{"compound": "GaAs(110), outermost Ga atoms each bonded to one OH, outermost As atoms each bonded to one H", "system": "reaction O-H* + ZnEt2 → O-ZnEt* + C2H6 (first ligand exchange), 1.35 nm² supercell", "method": "r2SCAN+rVV10", "TS distance between the H and C atoms that become bonded [angstrom]": 1.48, "TS distance between the Zn and O atoms that become bonded [angstrom]": 2.14, "TS bond length of the O–H bond that is cleaved [angstrom]": 1.20, "TS bond length of the Zn–C bond that is cleaved [angstrom]": 2.20, "lower bound on the magnitude of the imaginary frequency at the transition state [cm^-1]": 1143}